Calculated properties

## Sc₂SiO₂ (I4/mmm, tetragonal)
DFT (r2SCAN) results
calculated energy band gap: 0.00 eV

## LiInS (Cmcm)
HISS results
calculated energy band gap: 0.64 eV

## CaCu₂SeS (C2/m, monoclinic)
r2SCAN+rVV10 results
calculated energy band gap: 1.37 eV

## InGa4As2Sb3 (Imm2), +2% biaxial strain in the (001) plane
hybrid DFT (HSE06) results
calculated energy band gap: 0.35 eV

## antifluorite Rb₂O (Fm3̄m, cubic)
DD-RSH-CAM results
calculated energy band gap: 3.99 eV

## ordered MgTe₀.₂₅Se₀.₇₅ (Pm3̄m, cubic)
HISS results
calculated energy band gap: 2.44 eV

## WTiAl₁₀ (P312, trigonal)
HISS results
calculated energy band gap: 0.00 eV

## Sc₃Ag₂Zn (P4/mmm, tetragonal), in the unit cell of Sc₃Cu₂Zn
AM05 results
calculated energy band gap: 0.00 eV

## ordered PTeSe₀.₅S₀.₅ (P1̄, triclinic)
DFT-PBEsol results
calculated energy band gap: 0.29 eV

## InAl3N3As (Pm), at 16 GPa
LAK results
calculated energy band gap: 0.19 eV

## AcAg₂BS₄ (I222, orthorhombic), -3.6% strain along the [100] axis, no transverse cell relaxation
hybrid DFT (HSE06) results
calculated energy band gap: 1.47 eV

## ordered LiCl₀.₅I₀.₅ (I4̄2d, tetragonal), +3% equibiaxial strain in (001)
evGW0@PBEsol results
calculated energy band gap: 6.75 eV